* zirconium(IV) fluoride (P2_1/c), (001) slab, d_slab = 7.7 Å: DFT-PBEsol specific surface energy 0.5 J m-2
* La4GaSb (C2/c), (100) surface, 12.3 Å film: BLYP specific surface energy 0.8 J m-2
* CoGe4Pt2 (C2/m), (010) slab, d_slab = 8.3 Å: DFT-r2SCAN specific surface energy 1.3 J m-2
* AgCo3Cu3 (R3m), (11-20) slab, d_slab = 3.8 Å: EAM (force field) specific surface energy 1.8 J m-2
* BaAlSiF (P4/nmm), (100) surface, 16.8 Å film: DFT-r2SCAN specific surface energy 0.7 J m-2
* As2BaHf (P6_3/mmc), (11-20) slab, d_slab = 6.0 Å: DFT-PBEsol specific surface energy 1.0 J m-2
* Al2GeS (I-42d), (110) slab, d_slab = 5.9 Å: PET-OMat-S (machine-learned potential) specific surface energy 0.6 J m-2
* AuGe2In3Yb3 (P-62m), (10-10) slab, d_slab = 12.6 Å: PET-OMat-S (machine-learned potential) specific surface energy 0.7 J m-2
* Pd5Sc4Y (P4/mmm), (101) slab, d_slab = 6.5 Å: DFT-r2SCAN specific surface energy 1.6 J m-2
* V3Mo (Fm-3m), (110) surface, 6.4 Å film: DFT-PBEsol specific surface energy 2.9 J m-2
* NiRh4Si2 (R-3m), (0001) slab, d_slab = 13.1 Å: DFT-r2SCAN (remark: doubtful: the reference from which the result counts may be unsound) specific surface energy 1.8 J m-2
* ZrCoGa2 (Cmcm), (001) surface, 9.5 Å film: DFT (LDA) (remark: doubtful: it includes the strain energy of another functional's geometry) specific surface energy 2.2 J m-2
* LuNaO2 (R-3m), (10-10) slab, d_slab = 3.8 Å: r2SCAN+rVV10 specific surface energy 1.6 J m-2
* Hg3Se4Sn (I-42m), (100) slab, d_slab = 12.5 Å: WC specific surface energy 0.4 J m-2
* CoMo2W2 (Cm), (010) slab, d_slab = 9.4 Å: EAM (force field) specific surface energy 2.7 J m-2
* clinopyroxene FeGe2NaO6, (001) slab, d_slab = 10.5 Å: r2SCAN+rVV10 (remark: not the ground state; doubtful: it includes the strain energy of another functional's geometry) specific surface energy 1.4 J m-2
* Pd3Se2 (R32), (0001) slab, d_slab = 7.8 Å: DFT-PBEsol specific surface energy 1.2 J m-2
* ClH2LuO2 (P2_1/m), (010) slab, d_slab = 6.9 Å: DFT-HSE06 specific surface energy 0.4 J m-2
* La2OSe2 (Cmc2_1), (110) slab, d_slab = 8.0 Å: DFT-PBEsol specific surface energy 0.9 J m-2
* NOZr3 (R-3), (0001) slab, d_slab = 20.8 Å: MACE-MPA-0 (machine-learned potential) specific surface energy 1.4 J m-2
* Ta2AlO6 (P42/mnm), (001) surface, 8.9 Å film: optB88-vdW (remark: doubtful: it includes the strain energy of another functional's geometry) specific surface energy 2.3 J m-2
* β-LiSn, (001) slab, d_slab = 4.3 Å: r2SCAN+SOC (remark: doubtful: it includes the strain energy of another functional's geometry) specific surface energy 0.5 J m-2
* CdHgOSe (Pca2_1), (100) slab, d_slab = 13.4 Å: DFT-r2SCAN specific surface energy 0.4 J m-2
* Mo3Ti2 (R-3m), (11-20) slab, d_slab = 11.0 Å: BEEF-vdW (remark: doubtful: it includes the strain energy of another functional's geometry) specific surface energy 2.4 J m-2